r2SCAN run on Y3Sc3CoIn2 (P-62m) finished: states at the Fermi level per eV per atom of its element (Y 4d) = 0.72, states at the Fermi level per eV per atom of its element (Sc 3d) = 0.61, states at the Fermi level per eV per atom of its element (Co 3d) = 0.33, states at the Fermi level per eV per atom of its element (In 5s) = 0.015, states at the Fermi level per eV per atom of its element (In 5p) = 0.39
r2SCAN run on SrCePd2Sn4 (Amm2) finished: states at the Fermi level per eV per atom of its element (Sr 4d) = 0.25, states at the Fermi level per eV per atom of its element (Ce 5d) = 0.53, states at the Fermi level per eV per atom of its element (Ce 4f) = 0.44, states at the Fermi level per eV per atom of its element (Pd 4d) = 0.20, states at the Fermi level per eV per atom of its element (Sn 5s) = 0.049, states at the Fermi level per eV per atom of its element (Sn 5p) = 0.28
r²SCAN+rVV10 run on GaBa4As4 (P4_2/nmc) finished: states at the Fermi level per eV per atom of its element (Ba 5d) = 0.23, states at the Fermi level per eV per atom of its element (Ga 4s) = 0.001, states at the Fermi level per eV per atom of its element (Ga 4p) = 0.010, states at the Fermi level per eV per atom of its element (As 4s) = 0.007, states at the Fermi level per eV per atom of its element (As 4p) = 1.39
r2SCAN run on VYB4 (P6/mmm) finished: states at the Fermi level per eV per atom of its element (Y 4d) = 0.24, states at the Fermi level per eV per atom of its element (V 3d) = 0.71, states at the Fermi level per eV per atom of its element (B 2p) = 0.071
r2SCAN run on Ta10Al6B (P-31m) finished: states at the Fermi level per eV per atom of its element (Ta 5d) = 0.84, states at the Fermi level per eV per atom of its element (Al 3p) = 0.16, states at the Fermi level per eV per atom of its element (B 2p) = 0.079
r²SCAN+rVV10 run on SrC (strontium monocarbide) (C2/m) finished: states at the Fermi level per eV per atom of its element (Sr 4d) = 0.68, states at the Fermi level per eV per atom of its element (C 2p) = 0.22
r2SCAN run on CuZn8 (I4/mmm) finished: states at the Fermi level per eV per atom of its element (Cu 3d) = 0.099, states at the Fermi level per eV per atom of its element (Zn 3d) = 0.010
r2SCAN run on ZnPdRhZr (I-4m2) finished: states at the Fermi level per eV per atom of its element (Zr 4d) = 0.58, states at the Fermi level per eV per atom of its element (Rh 4d) = 0.20, states at the Fermi level per eV per atom of its element (Pd 4d) = 0.10, states at the Fermi level per eV per atom of its element (Zn 3d) = 0.008
r2SCAN run on Zn2PtCa2 (C2/m) finished: states at the Fermi level per eV per atom of its element (Ca 3d) = 0.50, states at the Fermi level per eV per atom of its element (Pt 5d) = 0.16, states at the Fermi level per eV per atom of its element (Zn 3d) = 0.006
r²SCAN+U run on RuCrCoO6 (P4_2nm) finished: states at the Fermi level per eV per atom of its element (Co 3d) = 0.078, states at the Fermi level per eV per atom of its element (Cr 3d) = 0.24, states at the Fermi level per eV per atom of its element (Ru 4d) = 0.49, states at the Fermi level per eV per atom of its element (O 2p) = 0.096
r2SCAN run on IrNi2La (R3m) finished: states at the Fermi level per eV per atom of its element (La 5d) = 0.48, states at the Fermi level per eV per atom of its element (La 4f) = 0.043, states at the Fermi level per eV per atom of its element (Ni 3d) = 0.55, states at the Fermi level per eV per atom of its element (Ir 5d) = 0.65
r²SCAN+U run on Fe7MnCa2Sr6O24 (Cmm2) finished: states at the Fermi level per eV per atom of its element (Sr 4d) = 0.002, states at the Fermi level per eV per atom of its element (Ca 3d) = 0.002, states at the Fermi level per eV per atom of its element (Mn 3d) = 0.056, states at the Fermi level per eV per atom of its element (Fe 3d) = 0.10, states at the Fermi level per eV per atom of its element (O 2p) = 0.14
r²SCAN+rVV10 run on AlCu2BaSe4 (I222) finished: states at the Fermi level per eV per atom of its element (Ba 5d) = 0.036, states at the Fermi level per eV per atom of its element (Cu 3d) = 0.68, states at the Fermi level per eV per atom of its element (Al 3p) = 0.045, states at the Fermi level per eV per atom of its element (Se 4p) = 0.50
r2SCAN run on Ru4Ti3Sc (Pmmm) finished: states at the Fermi level per eV per atom of its element (Sc 3d) = 0.14, states at the Fermi level per eV per atom of its element (Ti 3d) = 0.23, states at the Fermi level per eV per atom of its element (Ru 4d) = 0.13
r2SCAN run on Ni7Pt4Ge (Cm) finished: states at the Fermi level per eV per atom of its element (Ni 3d) = 0.90, states at the Fermi level per eV per atom of its element (Pt 5d) = 0.50, states at the Fermi level per eV per atom of its element (Ge 4s) = 0.083, states at the Fermi level per eV per atom of its element (Ge 4p) = 0.21
r²SCAN+rVV10 run on ScTe3 (Cmcm) finished: states at the Fermi level per eV per atom of its element (Sc 3d) = 0.084, states at the Fermi level per eV per atom of its element (Te 5s) = 0.018, states at the Fermi level per eV per atom of its element (Te 5p) = 0.25